Co₅GaC₂ in Immm by DFT-PBEsol (remark: not the ground state) -> density 8.638 g/cm³, mean distance to the nearest neighbour 2.007 Å, lattice constant a 2.833 Å, lattice constant b 4.951 Å, lattice constant c 10.65 Å, mean distance from C to its 7 nearest neighbours 1.961 Å
Li₃Al₂GaO₆ in C2/m by DFT-PBEsol -> density 3.998 g/cm³, mean distance to the nearest neighbour 1.966 Å, lattice constant a 4.923 Å, lattice constant b 8.526 Å, lattice constant c 5.035 Å, β of the conventional cell 109.0 °
CuAuB2S4 in P1 by DFT (r2SCAN) -> density 5.033 g/cm³, mean distance to the nearest neighbour 1.940 Å, lattice constant a 4.184 Å, lattice constant b 4.717 Å, lattice constant c 6.869 Å, mean distance from Cu to its 5 nearest neighbours 2.386 Å
Ti₅Se₃S in Cm by DFT (r2SCAN) -> density 5.277 g/cm³, mean distance to the nearest neighbour 2.536 Å, lattice constant a 13.59 Å, lattice constant b 3.461 Å, lattice constant c 9.524 Å, β of the conventional cell 134.4 °
Hf₄Ni₄Bi₃Sb in Fmm2 by r2SCAN+D3(BJ) -> density 10.98 g/cm³, mean distance to the nearest neighbour 2.585 Å, lattice constant a 6.443 Å, lattice constant b 7.995 Å, lattice constant c 19.93 Å, mean distance from Bi to its nearest neighbour 2.711 Å
In₃Ga₅Al₂P₆As₄ in C2 by hybrid DFT (HSE06) -> density 4.476 g/cm³, mean distance to the nearest neighbour 2.430 Å, lattice constant a 5.668 Å, lattice constant b 28.46 Å, lattice constant c 5.668 Å, β of the conventional cell 90.08 °
Si₄PN₃ in C2/m by hybrid DFT (HSE06) -> density 2.727 g/cm³, mean distance to the nearest neighbour 1.813 Å, lattice constant a 9.998 Å, lattice constant b 6.040 Å, lattice constant c 7.487 Å, β of the conventional cell 93.11 °
Sr2AlGeAs in P21/m by DFT (r2SCAN) -> density 3.896 g/cm³, mean distance to the nearest neighbour 2.665 Å, lattice constant a 7.670 Å, lattice constant b 4.284 Å, lattice constant c 9.509 Å, β of the conventional cell 107.3 °
Ta₂NbW₂Mo in I4mm by DFT (r2SCAN) -> density 15.15 g/cm³, mean distance to the nearest neighbour 2.789 Å, lattice constant a 4.558 Å, lattice constant c 19.38 Å, mean distance from Ta to its 8 nearest neighbours 2.793 Å, mean distance from Nb to its 8 nearest neighbours 2.793 Å
K₂SrZn₂Se₂S₂ in Cm by hybrid DFT (HSE06) -> density 3.472 g/cm³, mean distance to the nearest neighbour 2.669 Å, lattice constant a 16.10 Å, lattice constant b 4.121 Å, lattice constant c 8.190 Å, β of the conventional cell 114.1 °
CoRhSb4 in Pc by DFT (r2SCAN) -> density 8.494 g/cm³, mean distance to the nearest neighbour 2.558 Å, lattice constant a 6.583 Å, lattice constant b 6.496 Å, lattice constant c 6.640 Å, β of the conventional cell 116.7 °
La₃Cu₄Al₃In in R3m by DFT-PBEsol -> density 6.381 g/cm³, mean distance to the nearest neighbour 2.599 Å, lattice constant a 10.75 Å, lattice constant c 6.766 Å, mean distance from Al to its 4 nearest neighbours 2.509 Å, mean distance from In to its 4 nearest neighbours 2.667 Å